Computed values

When Al4 Cs1 K1 Mn1 O9 (space group No. 63) is calculated with r2SCAN+U, the density ρ is 4.13 g/cm3 and the energy above the convex hull of competing phases is 32 meV/atom.

We ran r2SCAN meta-GGA on K1 La1 P2 S6 (space group No. 4) and found that its density ρ is 2.86 g/cm3, its energy above the convex hull of competing phases is 6 meV/atom and its atomisation energy per atom is 4.12 eV/atom.

Experiment gives O5 Ta2 (phase not stated) a density of 8.24 g/cm³ and a cohesive energy of 7.16 eV per atom (atomization enthalpy at 298 K, from measured heats, thermochemical cycle). When O5 Ta2 (space group No. 191) is calculated with r2SCAN meta-GGA, the density ρ is 5.06 g/cm3, the energy above the convex hull of competing phases is 136 meV/atom and the atomisation energy per atom is 7.26 eV/atom.

We ran r2SCAN meta-GGA on Al1 Fe1 Sc2 (space group No. 225) and found that its density ρ is 3.86 g/cm3, its atomisation energy per atom is 4.28 eV/atom and its DOS(EF) is 0.537 per eV per atom.